First-principles data

optB86b-vdW on r²SCAN geometries run on TiC (No. 225), gallium diffusion via vacancies, occupying the C lattice site, associated with a missing C atom (remark: the same calculation in r2SCAN missed its lab check) finished: activation energy of diffusion at a fixed vacancy concentration = 2.64 eV
PBEsol on r²SCAN geometries run on TaN (No. 187), cadmium diffusion via vacancies, occupying the Ta lattice site, associated with a missing Ta atom (remark: the same calculation in r2SCAN missed its lab check) finished: activation energy of diffusion at a fixed vacancy concentration = 2.87 eV
RPBE on r²SCAN geometries run on TiN (No. 225), yttrium diffusion via vacancies, occupying the Ti lattice site, associated with a missing Ti atom (remark: the same calculation in r2SCAN missed its lab check) finished: activation energy of diffusion at a fixed vacancy concentration = 3.32 eV
r²SCAN run on V2N (P-31m), Y migration by the vacancy mechanism, on V's site, paired with a vacancy of V (remark: this method missed its lab check) finished: activation energy of diffusion at a fixed vacancy concentration = 2.07 eV
optB86b-vdW on r²SCAN geometries run on PtAl2 (Fm-3m), Ag migration by the vacancy mechanism, on Al's site, paired with a vacancy of Al (remark: the same calculation in r2SCAN missed its lab check) finished: activation energy of diffusion at a fixed vacancy concentration = 0.86 eV
optB86b-vdW on r²SCAN geometries run on TaSi2 (No. 180), antimony diffusion via vacancies, occupying the Si lattice site, associated with a missing Si atom (remark: the same calculation in r2SCAN missed its lab check) finished: activation energy of diffusion at a fixed vacancy concentration = 0.47 eV
r²SCAN run on OsAl (Pm-3m), Li migration by the vacancy mechanism, on Os's site, paired with a vacancy of Os (remark: this method missed its lab check; an upper bound) finished: activation energy of diffusion at a fixed vacancy concentration = 2.65 eV
PBEsol on r²SCAN geometries run on Ti2AlC (P63/mmc), Ni migration by the vacancy mechanism, on Al's site, paired with a vacancy of Al (remark: the same calculation in r2SCAN missed its lab check; a lower path may be missing) finished: activation energy of diffusion at a fixed vacancy concentration = 0.69 eV
RPBE on r²SCAN geometries run on Mo3Al (Pm-3n), Si migration by the vacancy mechanism, starting from Si on Mo's site and a vacancy of Mo, whose lowest pair has Si moved to Al's site (remark: the same calculation in r2SCAN missed its lab check; an upper bound) finished: activation energy of diffusion at a fixed vacancy concentration = 1.46 eV
optB86b-vdW on r²SCAN geometries run on HfC (No. 225), cadmium diffusion via vacancies, occupying the Hf lattice site, associated with a missing Hf atom (remark: the same calculation in r2SCAN missed its lab check; a lower resting form isn't counted; a lower path may be missing) finished: activation energy of diffusion at a fixed vacancy concentration = 1.75 eV
optB86b-vdW on r²SCAN geometries run on W2C (No. 162), scandium diffusion via vacancies, occupying the W lattice site, associated with a missing W atom (remark: the same calculation in r2SCAN missed its lab check) finished: activation energy of diffusion at a fixed vacancy concentration = 3.04 eV
optB86b-vdW on r²SCAN geometries run on Mo3Si (No. 223), tin diffusion via vacancies, occupying the Mo lattice site, associated with a missing Mo atom (remark: the same calculation in r2SCAN missed its lab check; an upper bound) finished: activation energy of diffusion at a fixed vacancy concentration = 1.72 eV
optB86b-vdW on r²SCAN geometries run on IrAl (Pm-3m), Zr migration by the vacancy mechanism, on Al's site, paired with a vacancy of Al (remark: the same calculation in r2SCAN missed its lab check) finished: activation energy of diffusion at a fixed vacancy concentration = 2.88 eV
optB86b-vdW on r²SCAN geometries run on MoC (No. 187), yttrium diffusion via vacancies, occupying the Mo lattice site, associated with a missing Mo atom (remark: the same calculation in r2SCAN missed its lab check) finished: activation energy of diffusion at a fixed vacancy concentration = 2.35 eV
PBEsol on r²SCAN geometries run on ScAl (No. 221), iron diffusion via vacancies, occupying the Sc lattice site, associated with a missing Sc atom (remark: the same calculation in r2SCAN missed its lab check; may not be converged with the cell's size) finished: activation energy of diffusion at a fixed vacancy concentration = 1.26 eV
PBEsol on r²SCAN geometries run on RhAl (No. 221), zirconium diffusion via vacancies, occupying the Al lattice site, associated with a missing Al atom (remark: the same calculation in r2SCAN missed its lab check) finished: activation energy of diffusion at a fixed vacancy concentration = 2.24 eV
PBEsol on r²SCAN geometries run on Ni2Al3 (No. 164), copper diffusion via vacancies, occupying the Al lattice site, associated with a missing Al atom (remark: the same calculation in r2SCAN missed its lab check) finished: activation energy of diffusion at a fixed vacancy concentration = 1.01 eV
PBEsol on r²SCAN geometries run on Ta2C (No. 164), bismuth diffusion via vacancies, occupying the Ta lattice site, associated with a missing Ta atom (remark: the same calculation in r2SCAN missed its lab check) finished: activation energy of diffusion at a fixed vacancy concentration = 2.90 eV
r²SCAN run on RhSi (No. 62), chromium diffusion via vacancies, at a Rh lattice site with a paired Rh vacancy, cell axes ordered b < a < c (remark: this method missed its lab check; an upper bound) finished: activation energy of diffusion at a fixed vacancy concentration = 2.88 eV
r²SCAN run on TiSi2 (No. 70), bismuth diffusion via vacancies, on the Si sublattice, in a pair with one Si vacancy, cell setting with a < b < c (remark: this method missed its lab check) finished: activation energy of diffusion at a fixed vacancy concentration = 0.44 eV
PBEsol on r²SCAN geometries run on Ti2CN (I41/amd), Be migration by the vacancy mechanism, an ordered alloy, on Ti's site, paired with a vacancy of Ti (remark: the same calculation in r2SCAN missed its lab check) finished: activation energy of diffusion at a fixed vacancy concentration = 3.58 eV